First-principles data

With r2SCAN+rVV10, we obtain for the reconstructed clean β-Ga$_{2}$O$_{3}$(010) surface after adsorption of 0.7 HF molecules per nm² (A = 1.37 nm² per surface cell) (remark: a rebuilt layer, which a real surface needn't reach) a valence-band maximum (VBM) of the upper half-slab on the absolute vacuum scale of -7.29 eV and a LUMO energy of the top half of the slab with respect to the vacuum level of -4.47 eV.

With HSE06//r2SCAN+rVV10, we obtain for a β-phase Si$_{3}$N$_{4}$(0001) surface carrying 6.0 fluorine atoms and 6.0 NH groups per nm² on which 0.7 nitrogen atoms per nm² have then been exchanged for 3 F apiece (A = 1.50 nm² per surface cell) (remark: a rebuilt layer, which a real surface needn't reach) a valence-band maximum (VBM) of the upper half-slab on the absolute vacuum scale of -7.14 eV and a LUMO energy of the top half of the slab with respect to the vacuum level of -1.08 eV.

Calculations on the pristine amorphous HfO$_{2}$ surface (A = 1.20 nm² per surface cell) with HSE06//r2SCAN+rVV10 (remark: one patch of a glass that a learned potential made) yield a valence-band maximum (VBM) of the upper half-slab on the absolute vacuum scale of -7.76 eV and a LUMO energy of the top half of the slab with respect to the vacuum level of -2.43 eV.

With r2SCAN+rVV10, we obtain for hydroxylated monoclinic ZrO$_{2}$($\bar{1}$11), with 4.5 bridging OH per nm², after replacing 4.5 OH per nm² by Cl (A = 1.33 nm² per surface cell) a valence-band maximum (VBM) of the upper half-slab on the absolute vacuum scale of -7.60 eV and a LUMO energy of the top half of the slab with respect to the vacuum level of -3.71 eV.

Calculations on a rearranged amorphous SiO$_{2}$ surface with free OH at an adsorbed HCl coverage of 5.5 nm⁻² (A = 1.45 nm² per surface cell) with HSE06//r2SCAN+rVV10 (remark: a rebuilt layer, which a real surface needn't reach; one patch of a glass that a learned potential made) yield a valence-band maximum (VBM) of the upper half-slab on the absolute vacuum scale of -8.43 eV and a LUMO energy of the top half of the slab with respect to the vacuum level of -1.64 eV.

Calculations on AlN(10-10), with one OH on each top Al and one H on each top N, after replacing 1.1 OH per nm² by F (0.93 nm² cell) with r2SCAN+rVV10 (remark: the starting surface has a lower form) yield a valence-band maximum (VBM) of the upper half-slab on the absolute vacuum scale of -7.16 eV and a LUMO energy of the top half of the slab with respect to the vacuum level of -2.06 eV.

With r2SCAN+rVV10, we obtain for (100)-(2×1) Si$_{0.5}$Ge$_{0.5}$ with a single H on each dimer atom, after trading 6.5 H per nm² for Cl (A = 1.23 nm² per surface cell) (remark: one random arrangement of the alloy; this method missed its lab check on level shifts) a valence-band maximum (VBM) of the upper half-slab on the absolute vacuum scale of -6.29 eV and a LUMO energy of the top half of the slab with respect to the vacuum level of -5.00 eV.

With HSE06//r2SCAN+rVV10, we obtain for Al$_{2}$O$_{3}$ (amorphous, initially bare) after HCl adsorption to a surface coverage of 0.9 per square nanometer (A = 1.11 nm² per surface cell) (remark: a rebuilt layer, which a real surface needn't reach; one patch of a glass that a learned potential made) a valence-band maximum (VBM) of the upper half-slab on the absolute vacuum scale of -8.29 eV and a LUMO energy of the top half of the slab with respect to the vacuum level of -2.88 eV.